Simulation summary

## a-GaZnO (Ga:Zn = 1:1), O atom (bonded to 2 Ga and 2 Zn at 1.87 to 2.10 Å), non-defective cell, melt-quench realization 8
HSE06 on r2SCAN geometries results
remark: such values missed their lab check; a learned potential made the glass
quadrupole coupling C_Q of ¹⁷O: -2.12 MHz

## a-InGaO (In:Ga = 1:2), O atom (bonded to 3 In and 1 Ga; 3.68 Å from the defect) at an O vacancy (charge 0; the missing O was bonded to 3 In and 1 Ga; nearest metals In at 1.7 Å, Ga at 2.1 Å, In at 2.3 Å, In at 2.4 Å and Ga at 3.0 Å)
HSE06 on r2SCAN geometries results
remark: such values missed their lab check; a learned potential made the glass
quadrupole coupling C_Q of ¹⁷O: 1.57 MHz

## a-InZnO (In:Zn = 2:1), O atom (bonded to 2 In and 2 Zn; 3.14 Å from the defect) at an O vacancy holding one H (charge +1; as H on metal; the missing O was bonded to 2 In and 2 Zn; nearest metals Zn at 2.2 Å, Zn at 2.3 Å, In at 2.3 Å, In at 2.6 Å and In at 3.0 Å)
r²SCAN results
remark: such values missed their lab check; a learned potential made the glass
quadrupole coupling C_Q of ¹⁷O: 1.45 MHz
field-gradient asymmetry η: 0.68

## amorphous In-Ga oxide (In:Ga = 2:1), O atom (bonded to 3 In and 1 Ga; 3.13 Å from the defect) at an O vacancy (charge 0; the missing O was bonded to 2 In and 1 Ga; nearest metals In at 1.6 Å, Ga at 1.7 Å, In at 2.6 Å, In at 3.3 Å and In at 3.6 Å)
HSE06 on r2SCAN geometries results
remark: such values missed their lab check; a learned potential made the glass
quadrupole coupling C_Q of ¹⁷O: 2.42 MHz

## a-InGaZnO (In:Ga:Zn = 2:1:3), O atom (bonded to 2 In and 2 Ga; 3.26 Å from the defect) at an O vacancy holding one H (charge -1; as H on metal; the missing O was bonded to 1 In and 3 Zn; nearest metals Zn at 2.0 Å, Zn at 2.2 Å, In at 2.2 Å, Zn at 2.4 Å and Zn at 3.2 Å)
LAK on r2SCAN geometries results
remark: such values missed their lab check; a learned potential made the glass; it may ionize in a larger cell; metals trap two of the electrons, and in HSE06 such forms are almost never as stable as charge +1
quadrupole coupling C_Q of ¹⁷O: 2.86 MHz

## a-InGaZnO (In:Ga:Zn = 3:2:1), O atom (bonded to 2 In, 1 Ga and 1 Zn; 2.52 Å from the defect) at an O vacancy holding one H (charge -1; as H on metal; the missing O was bonded to 1 In, 2 Ga and 1 Zn; nearest metals Ga at 1.8 Å, In at 1.9 Å, Ga at 2.3 Å, Zn at 2.3 Å and Ga at 3.5 Å)
LAK on r2SCAN geometries results
remark: such values missed their lab check; a learned potential made the glass; metals trap two of the electrons, and in HSE06 such forms are almost never as stable as charge +1
quadrupole coupling C_Q of ¹⁷O: 2.18 MHz

## a-GaZnO (Ga:Zn = 1:5), O atom (bonded to 3 Zn; 2.77 Å from the defect) at interstitial H (charge +1; as a hydroxyl; nearest metals Ga at 2.5 Å, Zn at 2.6 Å, Zn at 2.9 Å, Zn at 2.9 Å and Zn at 3.0 Å)
LAK on r2SCAN geometries results
remark: such values missed their lab check; a learned potential made the glass
quadrupole coupling C_Q of ¹⁷O: 4.33 MHz

## a-InGaZnO (In:Ga:Zn = 10:1:1), O atom (of a hydroxyl; neighbours In at 2.20 Å (which has 4 O), Zn at 2.30 Å (5 O), In at 2.37 Å (6 O); H at 0.976 Å; 0.98 Å from the defect) at interstitial H (charge -1; as a hydroxyl; nearest metals Ga at 2.7 Å, Zn at 2.7 Å, In at 2.8 Å, In at 3.0 Å and In at 3.2 Å)
LAK on r2SCAN geometries results
remark: such values missed their lab check; a learned potential made the glass; it may ionize in a larger cell; metals trap two of the electrons, and in HSE06 such forms are almost never as stable as charge +1; includes a lasting rearrangement of the glass
quadrupole coupling C_Q of ¹⁷O: -6.02 MHz
field-gradient asymmetry η: 0.42